DFT results

Pm-3m ErMg(100) on P-43m Cu3NbSe4(100) by r2SCAN+rVV10 => shortest distance across 2.60 Å, interface dipole -1.79 eV
P3121 GeO2(10-10) on P63/mmc Ru(10-11) by r2SCAN+rVV10 (remark: this method missed its lab check) => electronic permittivity of the film along the normal 2.99
amorphous SiO2/largely crystalline HfO2 stack with an Tb–Ti oxide layer, 50% Tb and 50% Ti by DFT (r2SCAN) (remark: a learned potential made the glass) => threshold shift -0.234 V, added thickness 2.512 Å, energy per cation from its crystalline oxide -0.095 eV
tetragonal LaOBr (001)/fluorite-type NiSi2 (110) by r2SCAN+rVV10 (remark: this method missed its lab check) => static permittivity of the film's bulk crystal along the normal 11.1, electronic permittivity of the film's bulk crystal along the normal 4.27
Pm-3m Ba3SnO(111) on Pmn21 Cu2HgSiSe4(010) by r2SCAN+rVV10 with HSE06 band edges (remark: this method failed a lab check: a barrier's change between two metals on one substrate) => electron barrier 0.13 eV, hole barrier 0.91 eV
tetragonal SnO2 (100)/SnSe (100) (Pnma) by r2SCAN+rVV10 => work of separation 0.40 J/m², shortest distance across 2.58 Å, interface dipole 1.05 eV
rhombohedral PdCoO2 (0001)/monoclinic ZrS3 (001) by r2SCAN+rVV10 (remark: this method failed a lab check: work of separation) => work of separation 2.49 J/m²
Nb3Ga2 contact on c-BN (001) by DFT (r2SCAN) => interface energy 4.14 J/m²